Calculated properties

PBEsol run on Ag3NiHf2 (P4mm), (110) slab, slab thickness = 7.2 Å finished: specific surface energy = 1.59 J/m2
HSEsol run on SnAg5Sc6, (001) surface slab, ~7 Å thick ({110} of the parent cubic lattice) finished: electronic density of states near the Fermi level (within about 0.2 eV) = 0.684 states/eV per atom
PBEsol run on Ba3HfZr2P6 (C2/m) finished: electronic density of states near the Fermi level (within about 0.4 eV) = 0.233 states/eV per atom, shear modulus (VRH average) = 44.77 GPa, VRH Young's modulus = 112.5 GPa, maximum zone-centre vibrational frequency of the computational cell = 313.3 cm^-1, enthalpy of mixing ΔH_mix from the R-3m end members BaZrP2 and BaHfP2 = 0.340 meV atom⁻¹, Hill-averaged Poisson ratio = 0.257
rMS-RPBEl run on Nb, (001) film, about 14 Å thick, with Ta for the outermost Nb finished: E_vac − E_F = 4.68 eV
N12 run on tetragonal SrTiO3 (I4/mcm), Na substituting for Sr, 1 in 8 (remark: doubtful: the moment doesn't fit the electron count, so bands are partly filled on this k-mesh) finished: total spin magnetic moment of the cell = 0.574 μB, max. atomic spin moment m_s = 0.032 μB
r2SCAN run on Ga3In5P4As4 (Cm) finished: lattice parameter a = 27.10 Å, lattice constant b = 4.131 Å, lattice parameter c = 7.156 Å
MACE-MPA-0 (machine-learned potential) run on Cu3Pd4Mn (P4/mmm), substitutional Ag on the Cu site (AgCu) (site 2 of 3), site fraction 1/12 (remark: not the ground state) finished: substitution energy = 0.45 eV
LDA run on ordered InAs0.25Sb0.75 (I-42m), neutral In antisite on the As site (InAs), pure-element reservoirs, 32-atom supercell (remark: doubtful: it includes the strain energy of another functional's geometry) finished: E_f = 1.06 eV